Computed values

| Compound | Case | Functional | Remark | (1-/1+) defect level below the bottom of the conduction band [eV] |
|---|---|---|---|---|
| N_O in a-InGaZnO₄ | at an O site originally bonded to Ga at 1.84 Å, Zn at 1.96 Å, In at 2.19 Å | r²SCAN | a learned potential made the glass; not checked against measurements, and a related check on crystals missed; the RPA puts such levels lower in energy; one site in one model; includes a lasting rearrangement of the glass | 0.59 |